1. V_S near the a-SiO2/1L-MoS2 interface, distance 1.5 Å from interface 1 into the MoS2 monolayer, site bonded to 3 Mo atoms: HISS (remark: one site in one model; a broken-symmetry spin state; the same calculation in HSE06 missed its lab check) effective correlation energy U (charge 0) 1.24 eV
2. H interstitial near the interface of pseudomorphic In0.5Ga0.5As with InP(001), 3.1 Å into the In0.5Ga0.5As layer from interface 1, coordination 1 As (q = +1) and 1 Ga (q = -1): HSE06 (remark: one site in one model; this method missed its lab check) effective correlation energy U (charge 0) -0.72 eV
3. self-trapped holes (a peroxide at charge +2) in amorphous InGaZnO4 (cooled at 3 K/ps), on atoms within a few Å of an O site at the top of the valence band, originally bonded to Ga at 1.86 Å, Zn at 2.01 Å, Ga at 2.08 Å, Zn at 2.16 Å: HSE06 (remark: a learned potential made the glass; not checked against measurements, and a related check on crystals missed; a single hole may be bound too weakly; one site in one model; includes a lasting rearrangement of the glass) effective correlation energy U -0.70 eV
4. V_Ga near the interface of an Al2O3 layer on the As-terminated In0.5Ga0.5As(001) surface, depth 2.4 Å into In0.5Ga0.5As from interface 1 (top As-terminated In0.5Ga0.5As(001)/Al2O3 interface), bonded to 4 As: r2SCAN (remark: one site in one model; the defect moves or rebonds away from this site; includes a wider rearrangement of the stack; not converged with the cell's size; a lower state of another sort isn't counted; the same calculation in HSE06 missed its lab check) effective correlation energy U (charge 0) -1.33 eV
5. Sn_Si near the SiO2/Si3N4 interface, a-SiO2 side, 1.2 Å from interface 2, local coordination 1 N + 3 O: HSE06 (remark: one site in one model; this method missed its lab check) effective correlation energy U (charge -1) 0.24 eV
6. interstitial O near the interface of amorphous SiO2 on amorphous InGaZnO4 (model 2), defect bonded to 2 In and 1 Zn at q = +1 and to 2 In and 1 Zn at q = -2, located in amorphous InGaZnO4 4.0 Å from interface 2: TASK (remark: one site in one model; the defect moves or rebonds away from this site; not converged with the cell's size; its depth differs with its charge; the same calculation in HSE06 missed its lab check) effective correlation energy U (charge 0) 1.13 eV, effective correlation energy U (charge -1) -1.00 eV
7. Al vacancy near the interface of pseudomorphic Al0.5Ga0.5N on GaN(0001), 4.1 Å deep on the Al0.5Ga0.5N side of interface 1 with Ga-polar (0001) GaN, 4 N neighbours: HISS (remark: one site in one model; the defect moves or rebonds away from this site; a broken-symmetry spin state; the same calculation in HSE06 missed its lab check) effective correlation energy U (charge +1) 0.92 eV
8. O_i in a-In-Ga-Zn-O (In:Ga:Zn = 1:2:1), at a site where it rests at charge 0 as a peroxide ion, with O bonded to In at 2.11 Å, In at 2.21 Å, and O bonded to Zn at 2.03 Å, Zn at 2.21 Å, In at 2.25 Å: HSE06 (remark: a learned potential made the glass; not checked against measurements, and a related check on crystals missed; a single hole may be bound too weakly; one site in one model) effective correlation energy U -1.31 eV
9. Al on Zr's site near the interface of amorphous ZrO2 on amorphous Al2O3, 4.7 Å into the amorphous ZrO2 from interface 1, at a site bonded to 6 O: HSE06 (remark: one site in one model; involves a charge at which the stack's own anions bond to each other; not converged with the cell's size; this method missed its lab check) effective correlation energy U (charge 0) -0.61 eV
10. a Ga vacancy near the interface of Si3N4 on the polar faces of Al0.25Ga0.75N, 5.8 Å into the Al0.25Ga0.75N from interface 1, the metal face, (0001), of Al0.25Ga0.75N against Si3N4, at a site bonded to 4 N: TASK (remark: one site in one model; the same calculation in HSE06 missed its lab check) effective correlation energy U (charge -1) 0.57 eV, effective correlation energy U (charge -2) 0.40 eV
11. interstitial H near the interface of orthorhombic HfO2(100) on amorphous SiO2, 4.0 Å into the orthorhombic HfO2 from interface 2, bonded to 1 O at charge +1, bonded to 3 Hf at charge -2: TASK (remark: one site in one model; the H stays a proton, with its electrons on the stack's own atoms; its depth differs with its charge; the same calculation in HSE06 missed its lab check) effective correlation energy U (charge -1) 4.24 eV
12. a Ge vacancy near the interface of SiO2 on Si0.75Ge0.25(110) strained to Si, 6.5 Å into the Si0.75Ge0.25 from interface 2, at a site bonded to 1 Ge + 3 Si: TASK (remark: one site in one model; includes a wider rearrangement of the stack; the same calculation in HSE06 missed its lab check) effective correlation energy U (charge -1) 0.28 eV
13. V_O near the a-Al2O3/1L-WSe2 interface, at a depth of 4.8 Å in amorphous Al2O3 from interface 1, 3-fold coordinated by Al: r2SCAN+rVV10 (remark: one site in one model; includes a wider rearrangement of the stack; a lower structure may be missing; the same calculation in HSE06 missed its lab check) effective correlation energy U (charge +1) -1.07 eV
14. germanium monovacancy near the interface of SiO2 with the (001) face of germanium, 4.9 Å from interface 1 into the Ge, bonded to 4 Ge atoms: HISS (remark: one site in one model; not converged with the cell's size; the same calculation in HSE06 missed its lab check) effective correlation energy U (charge 0) 0.28 eV, effective correlation energy U (charge -1) 0.45 eV, effective correlation energy U (charge -2) 0.21 eV
15. interstitial F near the interface of amorphous Al2O3 on amorphous InGaZnO4, 0.2 Å into the amorphous Al2O3 from interface 1, bonded to 2 Al at charge +1, bonded to 3 Al at charge -1: r2SCAN (remark: one site in one model; includes a wider rearrangement of the stack; involves a charge at which the stack's own anions bond to each other; the defect moves or rebonds away from this site; the same calculation in HSE06 missed its lab check) effective correlation energy U (charge 0) -0.12 eV
16. V_O defect in the interface region of HfO2 on Ge(001), 0.2 Å into the amorphous HfO2 from interface 2, the lower (001) face of Ge against HfO2, at a site bonded to 2 Ge + 1 Hf: HISS (remark: one site in one model; includes a wider rearrangement of the stack; the carrier is trapped on other atoms nearby; the same calculation in HSE06 missed its lab check) effective correlation energy U (charge 0) 2.78 eV
17. O interstitial close to the Si(111)/SiO2 interface, depth 0.6 Å in Si (interface 1), bonded to 2 Si in charge state 0 and to 2 Si in charge state -2: HSE06 (remark: one site in one model; its rebonding leaves an atom further out short of a bond; its depth differs with its charge; this method missed its lab check) effective correlation energy U (charge -1) -2.37 eV
18. O interstitial at the SiO2/Si0.5Ge0.5(001) interface (Si0.5Ge0.5 strained to Si), d = 0.3 Å from interface 1 into a-SiO2, bonding: 2 Si (q = 0), 2 Si (q = -2): r2SCAN (remark: one site in one model; its rebonding leaves an atom further out short of a bond; the same calculation in HSE06 missed its lab check) effective correlation energy U (charge 0) 5.12 eV, effective correlation energy U (charge -1) -2.51 eV
19. self-trapped holes (a peroxide at charge +2) in amorphous Ga-Zn oxide (Ga:Zn = 1:2), on atoms up to a few Å from an O site at the VB top, whose original bonds to Zn measured 1.94, 1.95, 1.99 and 2.04 Å: DD-PBE0 (remark: a learned potential made the glass; not checked against measurements, and a related check on crystals missed; a single hole may be bound too weakly; one site in one model) effective correlation energy U -0.56 eV
20. near-interface oxygen vacancy in the a-Al2O3/SnO(001) stack, at a depth of 3.8 Å in amorphous Al2O3 from interface 2, 3-fold coordinated by Al: HSE06+D3(BJ) (remark: one site in one model; a nearby site is lower; a lower state of another sort isn't counted; not converged with the cell's size; a lower structure may be missing; this method missed its lab check) effective correlation energy U (charge +1) 0.71 eV
21. interstitial O near the interface of amorphous HfO2 on amorphous InGa3Zn2O8, 2.5 Å into the amorphous HfO2 from interface 1, bonded to 2 Hf + 1 O at charge +2, bonded to 3 Hf + 1 Zn at charge -2: HISS (remark: one site in one model; the defect moves or rebonds away from this site; the same calculation in HSE06 missed its lab check) effective correlation energy U (charge 0) 1.99 eV
22. an Al vacancy near the interface of SiO2 on the polar faces of Al0.25Ga0.75N, 5.8 Å into the Al0.25Ga0.75N from interface 1, the metal face, (0001), of Al0.25Ga0.75N against SiO2, at a site bonded to 4 N: r2SCAN (remark: one site in one model; the defect moves or rebonds away from this site; not converged with the cell's size; a broken-symmetry spin state; the same calculation in HSE06 missed its lab check) effective correlation energy U (charge +1) -0.17 eV
23. As replacing Si near the interface of Si4O5N2 on Si(001), a-Si4O5N2 side, 1.6 Å from interface 2, local coordination 1 N + 3 O: HSE06 (remark: one site in one model; includes a wider rearrangement of the stack; not converged with the cell's size; this method missed its lab check) effective correlation energy U (charge 0) 0.48 eV
24. an As vacancy near the interface of HfO2 on GaAs(110), 5.0 Å into the GaAs from interface 1, the upper (110) face of GaAs against HfO2, at a site bonded to 4 Ga: HSE06 (remark: one site in one model; the defect moves or rebonds away from this site; this method missed its lab check) effective correlation energy U (charge -1) 0.56 eV, effective correlation energy U (charge -2) -0.58 eV